r2SCAN predicts that Ti3Co4Si3 (P3m1) has a density of 5.96 g/cm³ and a cohesive energy of 5.38 eV/atom.
PBE predicts that LaRhP (No. 119) has a density of 7.27 g/cm³, an energy above competing phases of 183 meV/atom, a cohesive energy of 5.57 eV/atom and a states at Fermi level of 0.68 per eV per atom.
r2SCAN predicts that Fe11Rh2Pt3 (No. 221) has a density of 11.13 g/cm³, an energy above competing phases of 31 meV/atom, a cohesive energy of 5.14 eV/atom and a states at Fermi level of 0.68 per eV per atom.
r2SCAN gives IrBeB (No. 186) a density of 11.78 g/cm³, a cohesive energy of 5.97 eV/atom and a states at Fermi level of 0.25 per eV per atom.
r2SCAN gives Ni3Ge (No. 139) a density of 9.32 g/cm³, an energy above competing phases of 48 meV/atom, a cohesive energy of 4.66 eV/atom and a states at Fermi level of 1.06 per eV per atom.
r2SCAN predicts that Co2PdPt2 (No. 92) has a density of 14.92 g/cm³, an energy above competing phases of 58 meV/atom, a cohesive energy of 5.05 eV/atom and a states at Fermi level of 0.94 per eV per atom.
r2SCAN gives LuCo2Be3 (No. 191) a density of 7.62 g/cm³, a cohesive energy of 4.38 eV/atom and a states at Fermi level of 0.56 per eV per atom.
r2SCAN predicts that beryllium dihydride (No. 119) has a density of 0.71 g/cm³ and a cohesive energy of 2.90 eV/atom. In experiments on BeH2 (amorphous), the density is 0.65 g/cm³ (298 K).
r2SCAN gives NaTa3BS4 (No. 6) (no spin) a density of 7.03 g/cm³, a cohesive energy of 6.01 eV/atom and a states at Fermi level of 0.25 per eV per atom.
r2SCAN predicts that USi2 (I41/amd) has a density of 8.75 g/cm³, an energy above competing phases of 9 meV/atom, a cohesive energy of 5.34 eV/atom and a states at Fermi level of 0.81 per eV per atom. In experiments on it, the density is 8.98 g/cm³ (body-centred tetragonal, theoretical density).
r2SCAN predicts that Ce2CrReN6 (No. 107) has a density of 8.68 g/cm³, an energy above competing phases of 179 meV/atom, a cohesive energy of 5.66 eV/atom and a states at Fermi level of 0.26 per eV per atom.
r2SCAN gives Ra4SnSe2 (I41/amd) a density of 5.99 g/cm³ and a cohesive energy of 3.49 eV/atom.
r2SCAN predicts that Ce2SbO2 (No. 139) has a density of 7.00 g/cm³, an energy above competing phases of 7 meV/atom, a cohesive energy of 6.15 eV/atom and a states at Fermi level of 1.56 per eV per atom.
r2SCAN predicts that PbLuS2 (No. 166) has a density of 7.47 g/cm³, a cohesive energy of 4.75 eV/atom and a states at Fermi level of 0.249 per eV per atom.
r2SCAN predicts that Ca2Be2ZrN4 (No. 14) has a density of 3.91 g/cm³, an energy above competing phases of 54 meV/atom and a cohesive energy of 5.51 eV/atom.
r2SCAN predicts that WReO4 (No. 13) has a density of 11.31 g/cm³, an energy above competing phases of 110 meV/atom, a cohesive energy of 6.32 eV/atom and a states at Fermi level of 0.20 per eV per atom.
r2SCAN gives NaPt4Si4 (No. 97) a density of 9.57 g/cm³, an energy above competing phases of -58 meV/atom, a cohesive energy of 5.46 eV/atom and a states at Fermi level of 0.13 per eV per atom.
PBE gives O'3-sodium nickel dioxide (No. 12) a density of 4.61 g/cm³, an energy above competing phases of 17 meV/atom and a cohesive energy of 4.14 eV/atom. In the lab, it shows a density of 4.72 g/cm³ (monoclinic low-temperature form).
r²SCAN+U gives Li4CoCr3O8 (No. 10) a density of 4.51 g/cm³ and an energy above competing phases of 5 meV/atom.
r2SCAN gives KPd2As2 (No. 139) a density of 5.93 g/cm³, a cohesive energy of 3.44 eV/atom and a states at Fermi level of 0.49 per eV per atom.
r2SCAN predicts that Ba4Hg5O8I2 (No. 2) has a density of 6.70 g/cm³, an energy above competing phases of 46 meV/atom and a cohesive energy of 3.43 eV/atom.
r²SCAN+rVV10 gives BaBiAlS4 (No. 14) a density of 4.52 g/cm³ and a cohesive energy of 4.26 eV/atom.
r²SCAN+rVV10 gives InBr3 (C2/m) a density of 4.76 g/cm³, an energy above competing phases of -202 meV/atom and a cohesive energy of 2.78 eV/atom. When it is measured, the density is 4.74 g/cm³ (monoclinic) and the cohesive energy is 2.59 eV per atom (heats of formation).
r2SCAN gives Ca2TiReO6 (No. 2) a density of 5.55 g/cm³, an energy above competing phases of 95 meV/atom and a cohesive energy of 6.14 eV/atom.